Simulation summary

| Crystal | Case | Theory | Remark | in-plane surface stress τ in the direction of the 6.37 Å cell vector (positive in tension) [N/m] | Surface stress τ transverse to the 6.37 Å unit-cell edge (τ > 0 tensile) [N/m] | Absolute value of the shear surface stress τ_xy with x parallel to the 6.37 Å lattice vector [N/m] |
|---|---|---|---|---|---|---|
| zb-GaN (F-43m) (110) free-standing film of 10 cation layers | indexed with a = 4.5 Å, b = 4.5 Å, c = 4.5 Å, (2×2) slab, each surface with 3 adsorbed H2O per 57 Å² | r2SCAN+rVV10 | not checked against measurements | 2.41 | 0.00 | 0.11 |